Simulation summary

We ran r2SCAN on Mg2SnS3 (Immm) and found that its wavenumber of the lowest-lying optical phonon at the Brillouin zone centre (negative if imaginary) is 67.37 cm-1. When Ga4PAs2Sb (Cm) is calculated with PET-OMat-S (machine-learned potential), the wavenumber of the lowest-lying optical phonon at the Brillouin zone centre (negative if imaginary) is 51.59 cm-1. We ran PET-MAD-S 1.6 (machine-learned potential) on PdSeS (P2_1/c) (remark: doubtful: it relaxed to a cell whose proportions differ from the given one's by over 8%) and found that its wavenumber of the lowest-lying optical phonon at the Brillouin zone centre (negative if imaginary) is 19.63 cm-1. We ran PBE+D3(BJ) on ZrPtS2Se2 (Pm) and found that its wavenumber of the lowest-lying optical phonon at the Brillouin zone centre (negative if imaginary) is 90.06 cm-1. We ran PBEsol on Mn2SeTe (R3m) (remark: not the ground state) and found that its wavenumber of the lowest-lying optical phonon at the Brillouin zone centre (negative if imaginary) is 36.92 cm-1. When Ni2GeSi (P2_1/m) is calculated with MACE-MPA-0 (machine-learned potential), the wavenumber of the lowest-lying optical phonon at the Brillouin zone centre (negative if imaginary) is 121.7 cm-1. We ran SevenNet-l3i5 (machine-learned potential) on TaHfSi (Ima2) and found that its wavenumber of the lowest-lying optical phonon at the Brillouin zone centre (negative if imaginary) is 75.86 cm-1. We ran SevenNet-0 (machine-learned potential) on BaSrCuO3 (Imm2) and found that its wavenumber of the lowest-lying optical phonon at the Brillouin zone centre (negative if imaginary) is 88.99 cm-1. We ran PBEsol on VBGe2 (P3m1) and found that its wavenumber of the lowest-lying optical phonon at the Brillouin zone centre (negative if imaginary) is 144.6 cm-1. When MoW2Ta (Cmm2) is calculated with EAM (force field), the wavenumber of the lowest-lying optical phonon at the Brillouin zone centre (negative if imaginary) is 77.77 cm-1. When Ti2HfN2O (I4mm) is calculated with SevenNet-0 (machine-learned potential), the wavenumber of the lowest-lying optical phonon at the Brillouin zone centre (negative if imaginary) is 57.81 cm-1. When PbCdSSe (R3m) is calculated with PET-MAD-S 1.6 (machine-learned potential), the wavenumber of the lowest-lying optical phonon at the Brillouin zone centre (negative if imaginary) is 26.48 cm-1. When Zn3Cd2S4Se (R3m) is calculated with PBE, the wavenumber of the lowest-lying optical phonon at the Brillouin zone centre (negative if imaginary) is 33.54 cm-1. When Si3Ge2Sn (P3m1) is calculated with PET-OMAD-S (machine-learned potential), the wavenumber of the lowest-lying optical phonon at the Brillouin zone centre (negative if imaginary) is 46.76 cm-1. When Ga2AlAsSb2 (P3m1) is calculated with PET-OMat-S (machine-learned potential), the wavenumber of the lowest-lying optical phonon at the Brillouin zone centre (negative if imaginary) is 41.32 cm-1. We ran MACE-MPA-0 (machine-learned potential) on NbW2Mo3 (C2/m) and found that its wavenumber of the lowest-lying optical phonon at the Brillouin zone centre (negative if imaginary) is 129.1 cm-1. We ran MACE-MPA-0 (machine-learned potential) on CrTiH (Amm2) and found that its wavenumber of the lowest-lying optical phonon at the Brillouin zone centre (negative if imaginary) is 158.7 cm-1. When Hf2TiC3 (P-3m1) is calculated with PBEsol, the wavenumber of the lowest-lying optical phonon at the Brillouin zone centre (negative if imaginary) is 126.3 cm-1. When Bi2AgCoY2 (R3m) is calculated with PBEsol, the wavenumber of the lowest-lying optical phonon at the Brillouin zone centre (negative if imaginary) is 75.45 cm-1. We ran MACE-MPA-0+D3(BJ) (machine-learned potential) on InGaSSe (P63mc) and found that its wavenumber of the lowest-lying optical phonon at the Brillouin zone centre (negative if imaginary) is 20.21 cm-1. When ZnSnSe2 (R3m) is calculated with PBEsol+D3, the wavenumber of the lowest-lying optical phonon at the Brillouin zone centre (negative if imaginary) is 35.92 cm-1. When Zr2SrBaO6 (I-42m) is calculated with rigid-ion Morse (force field), the wavenumber of the lowest-lying optical phonon at the Brillouin zone centre (negative if imaginary) is 27.65 cm-1. When AlScYN3 (P3m1) is calculated with PBE, the wavenumber of the lowest-lying optical phonon at the Brillouin zone centre (negative if imaginary) is 139.4 cm-1 and the direction-averaged optical dielectric constant is 9.350. We ran PBE on LuKF4 (R-3m) (remark: doubtful) and found that its wavenumber of the lowest-lying optical phonon at the Brillouin zone centre (negative if imaginary) is 86.22 cm-1. When SnZrS4 (P2/m) is calculated with PET-MAD-S 1.6+D3(BJ) (machine-learned potential), the wavenumber of the lowest-lying optical phonon at the Brillouin zone centre (negative if imaginary) is 61.39 cm-1. When HfTiN (Cmmm) is calculated with MACE-MPA-0 (machine-learned potential), the wavenumber of the lowest-lying optical phonon at the Brillouin zone centre (negative if imaginary) is 63.15 cm-1. When SnNiAuIn (P3m1) is calculated with PET-OMat-S (machine-learned potential), the wavenumber of the lowest-lying optical phonon at the Brillouin zone centre (negative if imaginary) is 91.51 cm-1. When HfNbN2 (P-6m2) is calculated with PBE, the wavenumber of the lowest-lying optical phonon at the Brillouin zone centre (negative if imaginary) is 131.5 cm-1. When Mo2TaSbN2 (P4mm) is calculated with PBEsol, the wavenumber of the lowest-lying optical phonon at the Brillouin zone centre (negative if imaginary) is 53.43 cm-1. We ran PBE on MoW2Si6 (Fmmm) and found that its wavenumber of the lowest-lying optical phonon at the Brillouin zone centre (negative if imaginary) is 135.7 cm-1. When Pb5SSe4 (Immm) is calculated with PBE, the wavenumber of the lowest-lying optical phonon at the Brillouin zone centre (negative if imaginary) is -35.86 cm-1. When WMoSi4 (Cmme) is calculated with PET-MAD-S 1.6 (machine-learned potential), the wavenumber of the lowest-lying optical phonon at the Brillouin zone centre (negative if imaginary) is 132.7 cm-1.